Calculated properties

[transition-state theory on rev-vdW-DF2//r²SCAN+rVV10] Si(100)-(2×1) with Cl-Si-Si-Cl surface dimers (one Cl per dimer atom), (dimethylamino)trimethylsilane adsorbed, 1.18 nm² supercell (remark: not checked against measurements): lg(k_des/s⁻¹), molecular desorption, T = 150 °C = 12.9
[r²SCAN ΔSCF] a-InGaZnO₄ (low density, 5.24 g/cc), Zn atom (neighbours O at 1.91, 1.96 and 2.07 Å; H at 1.59 Å; nearest metal Zn at 2.85 Å; 1.59 Å from the defect) at an O vacancy holding one H (charge -1; as H on metal; the missing O was bonded to 1 Ga and 2 Zn; nearest metals Zn at 1.6 Å, Ga at 1.7 Å, Zn at 2.1 Å, Zn at 2.8 Å and Zn at 3.7 Å) (remark: not checked against measurements; a learned potential made the glass; it may ionize in a larger cell; metals trap two of the electrons, and in HSE06 such forms are almost never as stable as charge +1; without the cell's charged background, about 0.2 eV higher per unit of positive charge): zinc 2p core-level binding energy minus its mean value in the film without defects = -0.22 eV
[LC-ωPBE-D3(BJ)/SMD//B3LYP-D4] SiF(OSiH₃)₃ + H₂SO₄ → SiF(OSiH₃)₂(OS(O)₂(OH)) + SiH₃(OH) in water, solutes in molecular (undissociated) form, 1 M in pure water, implicit solvation only (remark: checked against only a few measurements): reaction free energy at 25 °C = 31.7 kJ mol⁻¹
[scalar-relativistic LDA] isolated neutral P–La diatomic system, most stable electronic state found within the spin-unrestricted approach (remark: unlike r2SCAN's): N↑ − N↓ at 0.3 Å separation = 2, N↑ − N↓ at 1.4 Å separation = 0.00
[HSE06 (partly with r²SCAN force constants) + T-matrix and Boltzmann transport] zinc blende GeSi [#216], Cu(Ge), ordered structure, -1 charge state, defect concentration 1×10²⁰ cm⁻³, electron-phonon scattering neglected (remark: the same calculation in r2SCAN missed its lab check on dopants that give free carriers; rough, as its electronic state depends on the k-points; the real, disordered material conducts heat much less well; the force constants are rough): mean inverse phonon lifetime at 0.5 THz from the defect mass difference alone = 0.00015 ns⁻¹, mean inverse phonon lifetime at 1 THz from the defect mass difference alone = 0.0025 ns⁻¹, mean inverse phonon lifetime at 1.5 THz from the defect mass difference alone = 0.015 ns⁻¹, mean inverse phonon lifetime at 2 THz from the defect mass difference alone = 0.061 ns⁻¹, mean inverse phonon lifetime at 3 THz from the defect mass difference alone = 0.90 ns⁻¹, mean inverse phonon lifetime at 4 THz from the defect mass difference alone = 1.8 ns⁻¹
[rev-vdW-DF2//r²SCAN+rVV10] AlMe3 adsorbed on fluorinated α-Al2O3(0001), with 15.3 bridging F per nm², 0.73 intact molecules per nm² (remark: not checked against measurements): E(adsorbate/surface) − E(surface) − ½E(Al2Me6) = 0.10 eV
[ωB97X-D3(BJ)] gaseous OsBr3, name: osmium tribromide: harmonic frequency ω_1 (of 6 modes, lowest first) = 34 cm⁻¹, harmonic frequency ω_2 (of 6 modes, lowest first) = 67 cm⁻¹, harmonic frequency ω_3 (of 6 modes, lowest first) = 67 cm⁻¹, harmonic frequency ω_4 (of 6 modes, lowest first) = 255 cm⁻¹, harmonic frequency ω_5 (of 6 modes, lowest first) = 303 cm⁻¹, harmonic frequency ω_6 (of 6 modes, lowest first) = 307 cm⁻¹
[PBEsol ΔSCF on r²SCAN+rVV10 geometries] Mo(110) (clean surface), surface Mo atom (bonded to 10 Mo, and to N and Ta of the adsorbate; 0.2 Å above the adsorbate-free surface's top heavy atom) beside the adsorbed product of the step Ta(NMe2)5 → Ta(NMe2)4* + NMe2*, surface coverage 0.89 nm⁻² (remark: its lab check passed, but had no case like this; the product may have lower forms): Mo 3d5/2 binding energy (referenced to the Fermi level, calibrated to one measured line) = 227.74 eV, Mo 3d5/2 BE shift from the substrate signal = -0.16 eV
[rev-vdW-DF2] CH₃CH₂CH₂C(ads) → CH₃CH₂CHC(ads) + H(ads) on the Rh(111) surface: transition-state C–H bond length for the bond being broken = 1.59 Å, imaginary frequency of the transition state (magnitude, rigid slab) = 831 cm⁻¹, net Bader charge on the adsorbate in the activated complex = -0.20 e, zero-point energy correction to the forward activation energy = -0.14 eV
[HSE06 ΔSCF on r²SCAN+rVV10 geometries] α-cristobalite SiO₂(101) slab with single (Q3) silanols at a coverage of 4.9 nm⁻², Al atom (bonded to H and 2 C, and to O of the surface) of intact adsorbed AlHMe2, surface coverage 0.61 nm⁻² (remark: its lab check passed, but had no case like this; its calibration, in a metal, may not carry over): Al 2p3/2 binding energy (referenced to the vacuum level of the adsorbate-free surface, calibrated to one measured line) = 78.63 eV
[r²SCAN+rVV10] Rh_5 on clean TaC(100), lowest-lying isomer found, unreacted with the support (remark: this method missed its lab check; a larger cell may hold a lower, longer shape): energy gain per atom on clustering of isolated adatoms (positive if clustering is favorable) = 0.49 eV, energy to remove one atom from the cluster as an isolated adatom = 0.58 eV, ΔE per atom relative to bulk metal = 0.57 eV, cohesive energy per atom of the adsorbed cluster, including its bonding to the surface, vs. free atoms (positive = bound) = 5.22 eV, fragmentation energy, N → 3 + 2 atoms, both fragments adsorbed = 0.50 eV
[PBE0-D3(BJ)/SMD//B3LYP-D4 with no outer waters and a literature proton hydration energy] aqueous deprotonation reaction [Ru(OH)₂(H₂O)₄]⁺ → [Ru(OH)₃(H₂O)₃] + H⁺ (remark: the same calculation in ωB97M-V/SMD missed its lab check; the method's mean absolute error on like measurements is 4.1 log units): acid dissociation constant (pKa) at 25 °C = 8.7
[RPBE ΔSCF on r²SCAN+rVV10 geometries] W(110) (clean surface), F atom (bonded to Mo; one of 3 alike) of intact adsorbed MoF6, surface coverage 0.88 nm⁻² (remark: not checked against measurements; partly dissociated, with a bond stretched by over 18%; at best metastable, as a reacted form is lower): F 1s core-level shift (CLS) from F bound to Mo in gas-phase MoF₆ after conversion to the vacuum scale by adding the adsorbate-free surface's work function = -4.82 eV
[DFT-r2SCAN] intrinsic (111) stacking fault in a random A1-type Al₀.₉₁₇Ge₀.₀₈₃ solid solution, local composition same as the bulk alloy (unsegregated) (remark: this method missed its lab check): SFE = 122 mJ/m²
[DFT-r2SCAN] zinc blende GaAs [#216], P–vacancy pair moving on the As sublattice, path: the lowest for long-range travel, charge -1 (remark: this method missed its lab check): lowest principal component of the activation elastic dipole tensor, transition state minus the orientation average of the ground state (positive if the crystal expands) = -5.6 eV, ΔP2 (ΔP1 ≤ ΔP2 ≤ ΔP3), principal values of the saddle-point elastic dipole minus the orientation-averaged ground-state dipole, positive = expansive = 5.4 eV, largest principal value of the saddle-point elastic dipole tensor relative to the orientationally averaged ground-state dipole tensor (positive for lattice expansion) = 14.0 eV
[LAK on r²SCAN geometries] amorphous oxide with a metal composition of In:Ga:Zn = 5:1:6, O atom (bonded to 3 In and 1 Ga; to 2 In, 1 Ga and 1 Zn without the defect; 2.78 Å from the defect) at an O vacancy (charge +2; the missing O was bonded to 2 In and 1 Zn; nearest metals Zn at 2.1 Å, In at 2.4 Å, In at 2.4 Å, Zn at 3.0 Å and In at 3.3 Å) (remark: such values missed their lab check; a learned potential made the glass; includes a lasting rearrangement of the glass): C_Q (e²qQ/h) of ¹⁷O = 2.30 MHz
[HSE06-D3(BJ)//r²SCAN+rVV10] β-Si3N4(0001) with 6.0 OH and 6.0 NH per nm², reaction Ru(PhEt)(Et-chd) → RuC8H12(H)* + C8H10* (addition of the surface's N-H to its Et-chd ligand and its Ru, with what it took from the surface in brackets, in which further bonds part too; Ru(PhEt)(Et-chd) = (1-ethyl-1,4-cyclohexadiene)(ethylbenzene)ruthenium), 1.50 nm² cell (remark: r2SCAN+rVV10 missed its lab check on barriers; a higher saddle may lie on the way; a lower path may exist; a spin crossing wasn't calculated; the slab has a lower form): energy barrier with respect to the adsorbed state = 2.54 eV, ΔETS (vs. separated reactants) = 1.58 eV
[r²SCAN+rVV10] polar orthorhombic (Pca21) ZrO2, (001) film at +3% biaxial strain, uniform polarization reversal with oxygen crossing the cation planes, through Pbcm: mean anion displacement between the two polarization states, relative to the cations = 0.764 Å, anion effective charge Z_eff averaged over its displacement = -2.11 e
[r²SCAN+rVV10] wurtzite GaN with Sc on 50% of the cation sites, stress-free, one quasi-random Ga24Sc24N48 cell: cell parameter a = 3.383 Å, lattice parameter c = 5.098 Å
[RPBE//r²SCAN+rVV10] (111) surface of germanium with one Cl atop every top-layer Ge atom, etch step (*Ge)GeCl3 + HCl(g) → *GeH + GeCl4(g) (HCl breaking the last Ge-Ge back bond; once the site has reacted with 2 HCl), 1.25 nm² surface cell (remark: not checked against measurements; includes the strain of a crowded layer): adsorption energy of the unreacted molecule (negative = exothermic) = 0.07 eV
[RPBE] L12 Al₃Sc, Mn(Al) (remark: not checked against measurements): minimum principal component of the elastic dipole tensor (positive = expansive) = -0.4 eV, median of the three elastic dipole tensor eigenvalues (positive when the crystal tends to expand) = -0.4 eV, P1 (elastic dipole principal values ordered P1 ≥ P2 ≥ P3, positive for dilatation of the crystal) = -0.2 eV
[rev-vdW-DF2] IrCl(CO)₂ on Al/Ir-terminated IrAl(110): nearest surface Al distance from adsorbate Ir = 2.42 Å, shortest bond between an Ir atom of the adsorbate and an Ir atom of the surface = 2.79 Å, nearest surface Ir distance from adsorbate C = 1.99 Å, nearest surface Ir distance from adsorbate Cl = 2.48 Å, longest intra-adsorbate Ir-C bond length = 2.08 Å, longest intra-adsorbate C-O bond length = 1.18 Å
[a collision-limit estimate on ωB97M(2)//PBE0-D3(BJ)] gas-phase reaction TiCp2(NEt2)2 → TiCp2(NEt2) + NEt2 (remark: not checked against measurements): upper limit of log10 k∞ (k∞ in s⁻¹) at 200 °C = 0.6, upper limit of log10 k∞ (k∞ in s⁻¹) at 300 °C = 4.1, upper limit of log10 k∞ (k∞ in s⁻¹) at 400 °C = 6.6
[rev-vdW-DF2] reaction Ir(Me-amd)(CO)2* + O* → Ir(Me-amd)(CO)* + CO2* on Ir(111), Me-amd: N,N'-dimethylacetamidinate (remark: this method puts whole depositions too far uphill): ΔEr (each adsorbed species calculated separately) = 0.44 eV
[B3LYP-D4/C-PCM with no outer waters] aqueous [Ag(C2H4NO2)(H2O)3], distorted seesaw, singlet, ligand bound by 1 amine N; ligand, in any protonation state: glycinate: highest harmonic frequency = 3824 cm⁻¹
[r²SCAN-D4//ωB97X-D3(BJ)] SiClBr₂ + Br channel of gas-phase SiClBr₃ dissociation (remark: not checked against measurements): dissociation energy at 0 K = 3.70 eV
[transition-state theory on rev-vdW-DF2//r²SCAN+rVV10] amorphous HfO₂ surface with an OH density of 6.7 nm⁻², reaction O-H* + HfCp2Me2 → O-Hf(C5H5)Me2* + CpH (HfCp2Me2 = bis(cyclopentadienyl)dimethylhafnium) at a full inhibitor layer of acetylacetone (enol) (bound by Hacac + OH* → C5H7O2* + H2O; 3.3 per nm²), 1.19 nm² surface unit cell, gas-phase pressure of 10 Pa (remark: not checked against measurements; from a constrained structure, not a true saddle; one patch of a glass that a learned potential made; the final products' energy is unknown; with estimated vibrations): base-10 logarithm of the per-site net rate in s⁻¹ at 150 °C, assuming no competing reactions = -47.8, base-10 logarithm of the per-site net rate in s⁻¹ at 250 °C, assuming no competing reactions = -39.1, base-10 logarithm of the per-site net rate in s⁻¹ at 350 °C, assuming no competing reactions = -33.3
[DFT-HSE06] wurtzite AlN co-doped with Zn (8.33% of cation sites) and Si (8.33% of cation sites), zero stress, one Al₄₀Zn₄Si₄N₄₈ special quasirandom structure (SQS): ε⊥(0) relative to c at fixed strain = 8.08, low-frequency dielectric constant for E ∥ c, clamped cell = 9.52
[r²SCAN+rVV10] Sc-substituted wurtzite AlN (27.1% cation-site substitution), (0001)-oriented film at +1% biaxial strain, single Al₃₅Sc₁₃N₄₈ special quasirandom structure (remark: not checked against measurements): ε⊥(0) relative to c at fixed strain = 9.27, low-frequency dielectric constant for E ∥ c, clamped cell = 12.75
[RPBE//rev-vdW-DF2] Mo(NH₃)Cl₃* dissociation to Mo(NH₃)Cl₂* and Cl* on the Mo/N termination of β-Mo₂N(001): activation energy (Ea) relative to the adsorbed reactant state = 0.00 eV
[r²SCAN on r²SCAN+rVV10 geometries] amorphous SiOCN containing 11 atomic percent hydrogen (modeled as Si₄₀O₄₀N₁₈C₁₀H₁₄), one Ne atom (remark: not checked against measurements; the glass is a bond-switching model): solution energy at the most stable site (relative to the free gas, negative if bound, median of 5 cells) = -0.06 eV
[DFT-PBEsol] 3C-SiC [F-43m], Cr on Si's site, neutral, 2 unpaired electrons (remark: from a small supercell, whose images affect the defect strongly): distance between Cr and its 4 nearest C neighbours = 1.93 Å, Cr–C bond-stretching stiffness for each of the 4 C atoms closest to Cr = 10.0 eV/Å²